Computed values

non-crystalline Si3N4 with 4.3 surface NH2 and 4.3 surface NH per square nanometer, reaction N-H* + MoCl5 → N-MoCl4* + HCl, supercell area of 1.16 nm²
functional: r²SCAN+rVV10
remark: its edge-sharing tetrahedra may be unusually reactive; one patch of a glass that a learned potential made; the slab has a lower form
Mo–N bond length of the newly formed bond in the product: 1.90 angstrom

α-cristobalite SiO2(101) surface with 4.9 NH2 groups per nm², reaction N-H* + MoCl5 → N-MoCl4* + HCl, supercell area of 1.63 nm²
functional: r²SCAN+rVV10
remark: the slab has a lower form; the surface is metastable, as it has a lower form
Mo–N bond length of the newly formed bond in the product: 1.82 angstrom

AlN(0001) with 0.75 ML NH2 + 0.25 ML NH3 on the surface Al atoms, reaction N-H* + MoO2Cl2 → N-MoO2Cl* + HCl, supercell area of 1.00 nm²
functional: r²SCAN+rVV10
remark: other bonds change too; the polar slab has an unscreened field
Mo–N bond length of the newly formed bond in the product: 1.80 angstrom